Computed values

Compound, Space group, System, Theory, Electron work function [eV]
skutterudite PrFe4Sb12, -, "(1 1 1) slab, terminated by a half layer of Fe over 3 Sb", r²SCAN, 4.3
CuAu I, -, "(1 0 0) slab, terminated by Cu over Au", r²SCAN, 4.2
MgHf2Rh4Zn, R-3m, "(0001) surface, ending in Rh over Hf", r²SCAN, 4.3
hexagonal Sc3AgAl3Si2, P-62m, "(11-20) slab, terminated by 2 Sc over Al", r²SCAN, 3.5
Ti6PdSb, Pm-3, "(110) surface, ending in half a plane of PdSb over 2 Ti", r²SCAN, 3.9
orthorhombic V2PdPt3, Pmm2, "(0 0 1) slab, terminated by Pt over V", r²SCAN, 5.1
hexagonal TaNbGaC, P6_3mc, "(10-11) slab, terminated by Ga over Nb", r²SCAN, 4.1
TlNiO3, Pnma, "(010) surface, ending in TlO over O", r²SCAN, 4.5
Nb5Si3, I4/mcm, "(112) surface, ending in Nb over 4 Si", r²SCAN, 4.5
cubic GdPt4In, F-43m, "(1 1 1) slab, terminated by In over Pt", r²SCAN, 4.5
La4AlSi3, Pmm2, "(100) surface, ending in La2AlSi over La2Si2", r²SCAN, 2.9
orthorhombic ScAu3, Pmmn, "(0 0 1) slab, terminated by 2 Au over ScAu", r²SCAN, 4.5